Simulation summary

At the B2GP-PLYP-D3(BJ)//ωB97X-D3(BJ) level, gaseous BCl3(NHMe2) (name: trichloro(dimethylamine)boron) (remark: not checked against measurements; the ion is at best metastable) shows a vertical photodetachment energy of the anion (loosely associated fragments) of 1.93 eV. At the r2SCAN-D4//ωB97X-D3(BJ) level, gaseous CF2=CFCH=CH2 (name: 1,1,2-trifluoro-1,3-butadiene) (remark: not checked against measurements) shows a negative-ion vertical detachment energy of 1.12 eV. At the ωB97M-V//ωB97X-D3(BJ) level, gaseous Y(MeCp) (name: (methylcyclopentadienyl)yttrium) (remark: not checked against measurements) shows a negative-ion vertical detachment energy of 0.28 eV. At the B2GP-PLYP-D3(BJ)//ωB97X-D3(BJ) level, gaseous W(OH) (name: hydroxotungsten) (remark: not checked against measurements) shows a negative-ion vertical detachment energy of 1.09 eV. At the ωB97M-V//ωB97X-D3(BJ) level, gaseous Au(CNMe) (name: (methyl isocyanide)gold) (remark: not checked against measurements; unsure, as CCSD(T) disagrees) shows a vertical photodetachment energy of the anion (loosely associated fragments) of 2.37 eV. According to CCSD(T)//ωB97X-D3(BJ), gaseous FeI (name: iron monoiodide) (remark: not checked against measurements; probably a little low, as the bonds to iodine come out too short) has a negative-ion vertical detachment energy of 1.79 eV. According to B2GP-PLYP-D3(BJ)//ωB97X-D3(BJ), gaseous BCl2(OEt) (name: dichloro(ethoxy)borane) (remark: not checked against measurements; the ion is at best metastable) has a negative-ion vertical detachment energy of 1.53 eV. At the B2GP-PLYP-D3(BJ)//ωB97X-D3(BJ) level, gaseous ZnEt2(SMe2) (name: (dimethyl sulfide)diethylzinc) (remark: not checked against measurements; more diffuse functions might bind the anion more; the ion is at best metastable) shows a vertical photodetachment energy of the anion (loosely associated fragments) of 0.14 eV. According to ωB97M-V//ωB97X-D3(BJ), gaseous SiEtF3 (name: ethyltrifluorosilane) (remark: not checked against measurements; the ion is at best metastable) has a negative-ion vertical detachment energy of 1.52 eV. According to PBE0-D3(BJ)//ωB97X-D3(BJ), gaseous Ru(CO)(PF3) (name: carbonyl(trifluorophosphine)ruthenium) (remark: not checked against measurements) has a negative-ion vertical detachment energy of 2.34 eV. According to r2SCAN-D4//ωB97X-D3(BJ), gaseous Ir(OH) (name: hydroxoiridium) (remark: not checked against measurements; a ground state's spin is unsure; not a one-electron transition, so may not be a spectrum's first strong band) has a negative-ion vertical detachment energy of 1.46 eV. According to ωB97M-V//ωB97X-D3(BJ), gaseous PMe2(NCO) (name: (isocyanato)dimethylphosphine) (remark: not checked against measurements; spin-contaminated; the ion is at best metastable) has a vertical photodetachment energy of the anion (loosely associated fragments) of 3.92 eV. At the r2SCAN-D4//ωB97X-D3(BJ) level, gaseous NiHI (name: hydridoiodonickel) (remark: not checked against measurements; probably a little low, as the bonds to iodine come out too short) shows a negative-ion vertical detachment energy of 2.69 eV. At the ωB97M-V//ωB97X-D3(BJ) level, gaseous SbO2F (name: fluorodioxoantimony) (remark: not checked against measurements; spin-contaminated) shows a negative-ion vertical detachment energy of 4.19 eV. At the B2GP-PLYP-D3(BJ)//ωB97X-D3(BJ) level, gaseous ZrMe2 (name: dimethylzirconium) (remark: not checked against measurements; spin-contaminated) shows a negative-ion vertical detachment energy of 0.63 eV. According to ωB97M-V//ωB97X-D3(BJ), gaseous Nb(OH)3 (name: trihydroxoniobium) (remark: not checked against measurements) has a negative-ion vertical detachment energy of 0.69 eV.